Within a collision-limit estimate on ωB97M-V//PBE0-D3(BJ), the gas-phase reaction PbMe4 → PbMe3 + Me (remark: not checked against measurements) is found to have a log10 of an upper bound on the high-pressure rate constant in s⁻¹ (200 °C) of -7.8, a log10 of an upper bound on the high-pressure rate constant in s⁻¹ (300 °C) of -3.1 and a log10 of an upper bound on the high-pressure rate constant in s⁻¹ (400 °C) of 0.1.
the gas-phase reaction MoCl5(SH) → MoCl5 + SH was studied in a collision-limit estimate on ωB97M-V//PBE0-D3(BJ) (remark: not checked against measurements; unsure, as CCSD(T) disagrees; at the collision or kT/h limit), where its log10 of an upper bound on the high-pressure rate constant in s⁻¹ (300 °C) equals 13.1 and its log10 of an upper bound on the high-pressure rate constant in s⁻¹ (400 °C) equals 13.1.
Within a collision-limit estimate on PBE0-D3(BJ), the gas-phase reaction InMe2I → InMeI + Me (remark: not checked against measurements) is found to have a log10 of an upper bound on the high-pressure rate constant in s⁻¹ (200 °C) of -9.0, a log10 of an upper bound on the high-pressure rate constant in s⁻¹ (300 °C) of -4.3 and a log10 of an upper bound on the high-pressure rate constant in s⁻¹ (400 °C) of -0.9.
Within a collision-limit estimate on CCSD(T)//PBE0-D3(BJ), the gas-phase reaction MoOBr3 → MoOBr2 + Br (remark: not checked against measurements) is found to have a log10 of an upper bound on the high-pressure rate constant in s⁻¹ (200 °C) of -12.3, a log10 of an upper bound on the high-pressure rate constant in s⁻¹ (300 °C) of -7.3 and a log10 of an upper bound on the high-pressure rate constant in s⁻¹ (400 °C) of -3.7.
the gas-phase reaction [NbCl5]2 → 2 NbCl5 was studied in a collision-limit estimate on CCSD(T)//PBE0-D3(BJ) (remark: not checked against measurements; at the collision or kT/h limit), where its log10 of an upper bound on the high-pressure rate constant in s⁻¹ (300 °C) equals 13.1.
the gas-phase reaction Hf(CF3)Cl3 → Hf(CF3)Cl2 + Cl was studied in a collision-limit estimate on ωB97M-V//PBE0-D3(BJ) (remark: not checked against measurements; a species has a lower, rearranged form), where its log10 of an upper bound on the high-pressure rate constant in s⁻¹ (200 °C) equals -39.3, its log10 of an upper bound on the high-pressure rate constant in s⁻¹ (300 °C) equals -29.3 and its log10 of an upper bound on the high-pressure rate constant in s⁻¹ (400 °C) equals -22.2.
Within a collision-limit estimate on ωB97M(2)//PBE0-D3(BJ), the gas-phase reaction Ir(thd)(chd) → Ir(chd) + thd (chd: 1,3-cyclohexadiene, thd: 2,2,6,6-tetramethyl-3,5-heptanedionato) (remark: not checked against measurements) is found to have a log10 of an upper bound on the high-pressure rate constant in s⁻¹ (200 °C) of -36.3, a log10 of an upper bound on the high-pressure rate constant in s⁻¹ (300 °C) of -26.0 and a log10 of an upper bound on the high-pressure rate constant in s⁻¹ (400 °C) of -18.8.
Within a collision-limit estimate on CCSD(T)//PBE0-D3(BJ), the gas-phase reaction SiF3(OEt) → SiF2(OEt) + F (remark: not checked against measurements) is found to have a log10 of an upper bound on the high-pressure rate constant in s⁻¹ (200 °C) of -57.9, a log10 of an upper bound on the high-pressure rate constant in s⁻¹ (300 °C) of -44.7 and a log10 of an upper bound on the high-pressure rate constant in s⁻¹ (400 °C) of -35.4.
Within a collision-limit estimate on ωB97M-V//PBE0-D3(BJ), the gas-phase reaction HfCl4(SMe2) → HfCl4 + Me2S (remark: not checked against measurements) is found to have a log10 of an upper bound on the high-pressure rate constant in s⁻¹ (200 °C) of 9.6, a log10 of an upper bound on the high-pressure rate constant in s⁻¹ (300 °C) of 11.0 and a log10 of an upper bound on the high-pressure rate constant in s⁻¹ (400 °C) of 12.0.
Within a collision-limit estimate on r2SCAN-D4//PBE0-D3(BJ), the gas-phase reaction SnMe3(OtBu) → SnMe2(OtBu) + Me (remark: not checked against measurements) is found to have a log10 of an upper bound on the high-pressure rate constant in s⁻¹ (200 °C) of -9.8, a log10 of an upper bound on the high-pressure rate constant in s⁻¹ (300 °C) of -4.9 and a log10 of an upper bound on the high-pressure rate constant in s⁻¹ (400 °C) of -1.5.
the gas-phase reaction AlI → Al + I was studied in a collision-limit estimate on CCSD(T)//PBE0-D3(BJ) (remark: not checked against measurements), where its log10 of an upper bound on the high-pressure rate constant in s⁻¹ (200 °C) equals -23.8, its log10 of an upper bound on the high-pressure rate constant in s⁻¹ (300 °C) equals -17.0 and its log10 of an upper bound on the high-pressure rate constant in s⁻¹ (400 °C) equals -12.3.
the gas-phase reaction NbMeF4 → NbF4 + Me was studied in a collision-limit estimate on ωB97M(2)//PBE0-D3(BJ) (remark: not checked against measurements), where its log10 of an upper bound on the high-pressure rate constant in s⁻¹ (200 °C) equals -7.7, its log10 of an upper bound on the high-pressure rate constant in s⁻¹ (300 °C) equals -3.2 and its log10 of an upper bound on the high-pressure rate constant in s⁻¹ (400 °C) equals 0.0.
Within a collision-limit estimate on ωB97M-V//PBE0-D3(BJ), the gas-phase reaction Ni(tfac)2 → Ni(tfac) + tfac (tfac: trifluoroacetylacetonato) (remark: not checked against measurements; spin-contaminated; a ground state's spin is unsure) is found to have a log10 of an upper bound on the high-pressure rate constant in s⁻¹ (200 °C) of -18.3, a log10 of an upper bound on the high-pressure rate constant in s⁻¹ (300 °C) of -11.2 and a log10 of an upper bound on the high-pressure rate constant in s⁻¹ (400 °C) of -6.2.
Within a collision-limit estimate on ωB97M-V//PBE0-D3(BJ), the gas-phase reaction SiH3(OiPr) → SiH3 + OiPr (remark: not checked against measurements) is found to have a log10 of an upper bound on the high-pressure rate constant in s⁻¹ (200 °C) of -33.0, a log10 of an upper bound on the high-pressure rate constant in s⁻¹ (300 °C) of -24.0 and a log10 of an upper bound on the high-pressure rate constant in s⁻¹ (400 °C) of -17.7.
Within a collision-limit estimate on ωB97M(2)//PBE0-D3(BJ), the gas-phase reaction TiCl3(hmds) → TiCl3 + hmds (hmds: bis(trimethylsilyl)amido) (remark: not checked against measurements) is found to have a log10 of an upper bound on the high-pressure rate constant in s⁻¹ (200 °C) of -21.0, a log10 of an upper bound on the high-pressure rate constant in s⁻¹ (300 °C) of -13.7 and a log10 of an upper bound on the high-pressure rate constant in s⁻¹ (400 °C) of -8.6.
the gas-phase reaction AuMe3(C2Me2) → AuMe3 + butyne (C2Me2: 2-butyne, butyne: 2-butyne) was studied in a collision-limit estimate on ωB97M-V//PBE0-D3(BJ) (remark: not checked against measurements), where its log10 of an upper bound on the high-pressure rate constant in s⁻¹ (200 °C) equals 8.9, its log10 of an upper bound on the high-pressure rate constant in s⁻¹ (300 °C) equals 10.5 and its log10 of an upper bound on the high-pressure rate constant in s⁻¹ (400 °C) equals 11.6.
the gas-phase reaction [Ca(OEt)2]2 → 2 Ca(OEt)2 was studied in a collision-limit estimate on ωB97M-V//PBE0-D3(BJ) (remark: not checked against measurements), where its log10 of an upper bound on the high-pressure rate constant in s⁻¹ (200 °C) equals -5.6, its log10 of an upper bound on the high-pressure rate constant in s⁻¹ (300 °C) equals -0.9 and its log10 of an upper bound on the high-pressure rate constant in s⁻¹ (400 °C) equals 2.4.
the gas-phase reaction [AlH2(OMe)]2 → 2 AlH2(OMe) was studied in a collision-limit estimate on ωB97M-V//PBE0-D3(BJ) (remark: not checked against measurements), where its log10 of an upper bound on the high-pressure rate constant in s⁻¹ (200 °C) equals -7.1, its log10 of an upper bound on the high-pressure rate constant in s⁻¹ (300 °C) equals -2.4 and its log10 of an upper bound on the high-pressure rate constant in s⁻¹ (400 °C) equals 0.9.
the gas-phase reaction SeClBr → SeCl + Br was studied in a collision-limit estimate on ωB97M-V//PBE0-D3(BJ) (remark: not checked against measurements), where its log10 of an upper bound on the high-pressure rate constant in s⁻¹ (200 °C) equals -5.3, its log10 of an upper bound on the high-pressure rate constant in s⁻¹ (300 °C) equals -1.7 and its log10 of an upper bound on the high-pressure rate constant in s⁻¹ (400 °C) equals 0.8.
the gas-phase reaction MnI2 → MnI + I was studied in a collision-limit estimate on PBE0-D3(BJ) (remark: not checked against measurements), where its log10 of an upper bound on the high-pressure rate constant in s⁻¹ (200 °C) equals -17.8, its log10 of an upper bound on the high-pressure rate constant in s⁻¹ (300 °C) equals -11.8 and its log10 of an upper bound on the high-pressure rate constant in s⁻¹ (400 °C) equals -7.6.
the gas-phase reaction NHCl2 → NCl2 + H was studied in a collision-limit estimate on CCSD(T)//PBE0-D3(BJ) (remark: not checked against measurements), where its log10 of an upper bound on the high-pressure rate constant in s⁻¹ (200 °C) equals -20.5, its log10 of an upper bound on the high-pressure rate constant in s⁻¹ (300 °C) equals -14.0 and its log10 of an upper bound on the high-pressure rate constant in s⁻¹ (400 °C) equals -9.4.
Within a collision-limit estimate on r2SCAN-D4//PBE0-D3(BJ), the gas-phase reaction Mg(C5Me5)2 → Mg(C5Me5) + C5Me5 (remark: not checked against measurements) is found to have a log10 of an upper bound on the high-pressure rate constant in s⁻¹ (200 °C) of -10.6, a log10 of an upper bound on the high-pressure rate constant in s⁻¹ (300 °C) of -4.9 and a log10 of an upper bound on the high-pressure rate constant in s⁻¹ (400 °C) of -1.0.
the gas-phase reaction BH2(vinyl) → BH2 + vinyl was studied in a collision-limit estimate on ωB97M-V//PBE0-D3(BJ) (remark: not checked against measurements), where its log10 of an upper bound on the high-pressure rate constant in s⁻¹ (200 °C) equals -36.2, its log10 of an upper bound on the high-pressure rate constant in s⁻¹ (300 °C) equals -26.6 and its log10 of an upper bound on the high-pressure rate constant in s⁻¹ (400 °C) equals -19.9.
Within a collision-limit estimate on CCSD(T)//PBE0-D3(BJ), the gas-phase reaction Ti(NMe2)3(acac) → Ti(NMe2)3 + acac (acac: acetylacetonato) (remark: not checked against measurements) is found to have a log10 of an upper bound on the high-pressure rate constant in s⁻¹ (200 °C) of -28.8, a log10 of an upper bound on the high-pressure rate constant in s⁻¹ (300 °C) of -20.2 and a log10 of an upper bound on the high-pressure rate constant in s⁻¹ (400 °C) of -14.1.